crystal  case  method  remark  result
I-loss channel forming CoI2⁻ in DEA to gaseous CoI3  -  B2GP-PLYP-D3(BJ)//ωB97X-D3(BJ)  not checked against measurements  reaction threshold energy from thermochemistry at 0 K -2.09 eV
Hf(NMe2)4 adsorbed on diamond(100)-(2×1), with one H on each dimer atom  coverage 0.99 per nm², intact  ωB97M-V//r2SCAN+rVV10  not checked against measurements  adsorption energy, defined as E(adsorbate/surface) − E(surface) − E(free adsorbate) -0.87 eV